Ni(NO₃)₂·2H₂O(011) surface (P2₁/c, monoclinic) by r2SCAN+U+rVV10 => surface energy 0.41 J/m2
CoAu₇Bi₆Sb₁₀(0001) surface (R3̄, rhombohedral), treated as non-magnetic by r²SCAN => surface energy 0.61 J/m2
germanium disulfide (GeS₂) (Fdd2, orthorhombic), (101) surface by r²SCAN => surface energy 0.19 J/m2
Ho2ScHfB8 (P6/mmm), (10-14) surface by GGA-PBEsol => surface energy 2.50 J/m2